Simulation summary

formula, symmetry, system, method, remark, result
bare Co(0001), -, "reaction Ru(tmm)(CO)3 → C7H5O3Ru* + H* (by C-H scission; Ru(tmm)(CO)3 = tricarbonyl(trimethylenemethane)ruthenium) at a full inhibitor layer of butanethiol (bound by BuSH → C4H9S* + ½ H2; 6.1 per nm²), less one molecule per cell,, 1.47 nm² cell, gas at 10 Pa", transition-state theory on r2SCAN+rVV10, not checked against measurements; the top may be a constrained point on the way into the layer; with estimated vibrations, "log₁₀ of the Arrhenius prefactor for the surface reaction starting from the adsorbed state, in s⁻¹, at 250 °C 12.2"
4H-SiC, P63mc, "As-O pair (As_Si–O_i), 4H polytype, charge 0, spin 1/2, on the quasi-cubic site of Si, about C1 symmetry, nucleus: Si with 4 C at 1.88 to 1.89 Å, 2.73 Å from the atom with the most spin", r2SCAN on HSE06 geometries, "this charge is never the stable one; probably depends on the cell's size; rough, as it's sensitive to the k-mesh; the isotropic part lacks core polarization", ²⁹Si Fermi contact term -24.0 MHz; ²⁹Si anisotropic hyperfine parameter b (with A∥ = a + 2b) -1.68 MHz
polar orthorhombic (Pca21) ZrO2 with Yb on 12.5% of the cation sites and compensating vacancies on 3.12% of the O sites, -, "stress-free, one quasi-random Zr28Yb4O62 cell, single domain, axis 1 the long one and 3 along the polarization as counted from fluorite", r2SCAN+rVV10, functionals disagree widely, clamped-ion piezoelectric coefficient e33 0.51 C m⁻²; internal-relaxation part of the piezoelectric stress coefficient e33 -1.01 C m⁻²
B2H6 adsorbed at the a-Si3N4 surface with 4.3 nm⁻² NH2 and 4.3 nm⁻² NH, -, "coverage 0.86 per nm², reacted: 1 of its B on 1 N, rearranged, and in the adsorbate 1 B-H bond opened", RPBE-D3//r2SCAN+rVV10, "not checked against measurements; one small patch, and a learned potential made the glass; the surface is metastable, as it has a lower form; other products may be lower", adsorption energy of the reacted state relative to the gas-phase molecule (negative if exothermic) -0.98 eV
"aluminum (100) surface, bare before adsorption, with 9.4 × 10¹⁴ F atoms/cm² adsorbed", -, "reaction F(g) → F(surface), 1.27 nm² cell", r2SCAN+rVV10, "this method missed its lab check; a rebuilt layer, which a real surface needn't reach", ΔE_r averaged over coverage from 0 to this value -5.64 eV
"Cl adsorbed on clean Si(100)-p(2×2) with tilted dimers, 6.8 atoms/nm²", -, "removal of one surface atom as SiCl(g), 1.18 nm² cell", HSE06//r2SCAN+rVV10, not checked against measurements; an upper bound, "energy required for removal at the least strongly held site found, any ligands being taken from the surface 5.99 eV"
monoclinic HfO2, P21/c, "Mo-on-Hf substitution, net spin 1 μB at charge +1 and 2 μB at charge 0", HISS, "such barriers missed their lab check, and real ones can be far lower", "electron capture barrier E_b (classical, CCD, initial charge state q = +1) 1.38 eV; Marcus barrier for electron capture in charge state +1 1.54 eV"
gaseous MoCl4Br⁻, -, "triplet, anion of: bromotetrachloromolybdenum", ωB97X-D3(BJ), -, Hirshfeld charge of the molybdenum atom 0.49 e; minimum Hirshfeld atomic charge q(Cl) -0.38 e; highest net charge on an individual chlorine atom from Hirshfeld population analysis -0.24 e; Hirshfeld charge of the bromine atom -0.39 e; Hirshfeld N_α − N_β for the Mo atom 1.64; minimum Hirshfeld spin population on any Cl atom 0.05
monoclinic ZrO2, P21/c, C on Zr's site, DD-RSH-CAM, -, (0/2-) transition level above the valence band 5.48 eV; (0/2-) transition level below the conduction band 0.81 eV
gaseous Sc(NH2)3, -, name: triamidoscandium, B2GP-PLYP-D3(BJ)//ωB97X-D3(BJ), not checked against measurements, vertical IE 8.86 eV; adiabatic ionisation energy 8.38 eV
the aqueous equilibrium C2H4O2 ⇌ C2H3O2⁻ + H⁺, -, "ligand, in any protonation state: acetate", PBE0-D3(BJ)/SMD//B3LYP-D4 with no outer waters and a literature proton hydration energy, the same calculation in ωB97M-V/SMD missed its lab check; the method's mean absolute error on like measurements is 3.8 log units, −log K_a at 25 °C 8.9
clean AlN(10-10), -, "band of the N-H stretch of weakly hydrogen-bonded NH2 bonded to Al and N (one mode per cell) at the reacting site after the step N2H4(g) → N2H3* + H* (at two bonded surface atoms (bare Al and bare N)), 1.2 nm² cell", r2SCAN+rVV10, the product may have lower forms; rough for a hydrogen-bonded group, anharmonic vibrational frequency in the Morse approximation 3031 cm-1
gaseous WOI3, -, 10 Pa in 100 Pa of N2, unimolecular rate theory on r2SCAN-D4//PBE0-D3(BJ), the same calculation in ωB97M-V missed its lab check on main-group rates, "decadic logarithm of the maximum total rate coefficient for single-step unimolecular decomposition in s⁻¹ at 100 °C -19.0; decadic logarithm of the maximum total rate coefficient for single-step unimolecular decomposition in s⁻¹ at 200 °C -11.9; decadic logarithm of the maximum total rate coefficient for single-step unimolecular decomposition in s⁻¹ at 300 °C -7.6; decadic logarithm of the maximum total rate coefficient for single-step unimolecular decomposition in s⁻¹ at 400 °C -4.6; T at which k_uni,max = 0.01 s⁻¹ (upper bound, all one-step unimolecular decomposition channels) 530 °C"
α-quartz SiO2, -, "Mg-N pair (Mg_Si–N_O), charge 0, spin 1/2, about C1 symmetry, nucleus: O with 2 Si at 1.62 to 1.64 Å, 2.71 Å from the atom with the most spin", HSE, -, "isotropic hyperfine parameter a for ¹⁷O -3.97 MHz; axial component of the ¹⁷O hyperfine tensor, (A∥ − A_iso)/2 -1.27 MHz; C_Q(¹⁷O) -5.91 MHz; η 0.31; Voronoi spin population of the atom 0.006 electrons; atomic p spin population ρ_p (PAW sphere) 0.004 electrons"
InGaZnO4 (indium gallium zinc oxide), P2/m, "Al-F pair (Al_Ga–F_i), with its cations ordered, in its lowest form at each charge", DD-r2SCAN, the supercell may bias an open shell's anisotropy; not checked against measurements, "strain derivative of the formation energy in charge state 0 under tensile biaxial strain in the (001) plane -207 meV/%; ∂E_form/∂ε for [100] uniaxial loading with free lateral relaxation, tensile strain positive, charge 0 -53 meV/%"
lithium–calcium neutral-atom pair in isolation, -, "lowest electronic state found, relative to the separate atoms", scalar-relativistic ωB97M-V, not checked against measurements, V(r = 2.2 Å) 1.376 eV; V(r = 2.4 Å) 0.770 eV; V(r = 2.6 Å) 0.293 eV; V(r = 2.8 Å) 0.012 eV; V(r = 3 Å) -0.135 eV
AlAs (aluminum arsenide), -, Ti-on-Al substitution, DD-RSH-CAM, this method missed its lab check on levels, emission FWHM at room temperature for hole capture in charge state -1 0.24 eV
gas-phase reaction WOBr2 → WOBr + Br, -, -, a collision-limit estimate on ωB97M(2)//PBE0-D3(BJ) with Lindemann falloff, not checked against measurements; a ground state's spin is unsure, log10 of the upper limit to the rate constant in s⁻¹ at 300 °C in 100 Pa of N2 -22.1
hydroxylated α-Al2O3(0001) (15.3 bridging OH/nm²), -, "O atom (in C2H6AlO3; bonded to C and O; accepting an H bond from O) of the adsorbed product of the step O-AlMe2* + O3 → O-AlMe(CH2-OOOH)* (earlier: AlMe3 monomer binds at O-H and loses Me as CH4), coverage 0.73 per nm²", HSE06 ΔSCF on r2SCAN+rVV10 geometries, "not checked against measurements; the product may have lower forms; less sure, as electrons probably drifted into a level that the hole pulls down", O 1s binding energy shift relative to O bonded to O in gas-phase O3 -4.11 eV
the gas-phase dissociation IrMe(CO)4 → IrMe(CO)3 + CO, -, -, ωB97M-V//ωB97X-D3(BJ), not checked against measurements, dissociation energy at 0 K 0.83 eV
an isolated pair of neutral H and Sb atoms, -, "lowest electronic state found, relative to the separate atoms", scalar-relativistic r2SCAN, not checked against measurements, V(r = 0.6 Å) 70.81 eV; V(r = 0.7 Å) 43.48 eV; V(r = 0.8 Å) 26.84 eV; V(r = 0.9 Å) 16.13 eV; V(r = 1 Å) 9.093 eV; V(r = 1.1 Å) 4.484 eV
gaseous bis(tert-butylimido)bis(dimethylamido)tungsten (W(NtBu)2(NMe2)2), -, "W atom (bonded to 4 N), isolated molecule", HSE06 ΔSCF on r2SCAN+rVV10 geometries, "its lab check passed, but lacked some of these elements; its calibration, in a metal, may not carry over; less sure for a transition metal in a compound", W 4f7/2 XPS binding energy on the vacuum scale with single-line experimental calibration 38.59 eV
"gas-phase electron–WSF collision process yielding the WS⁺ fragment ion, a neutral F atom and 2 free electrons", -, -, r2SCAN-D4//ωB97X-D3(BJ), not checked against measurements, thermochemical threshold E_th(0 K) 13.63 eV
clean (110) surface of molybdenum, -, "surface Mo atom (bonded to 10 Mo, and to C of the adsorbate; level with the adsorbate-free surface's top heavy atom) beside intact adsorbed benzaldehyde, coverage 0.89 per nm²", PBEsol ΔSCF on r2SCAN+rVV10 geometries, "its lab check passed, but had no case like this", binding energy E_b of the molybdenum 3d5/2 level with respect to the Fermi energy after calibration to one experimental line 227.71 eV; molybdenum 3d5/2 core-electron binding energy shift (ΔCEBE) from the same level in the substrate -0.19 eV